DFT results

Cd5 S3 Se1 Te1 (Imm2, #44) / LDA (remark: doubtful) / harmonic average of the effective mass of holes over crystal directions 0.214 m_0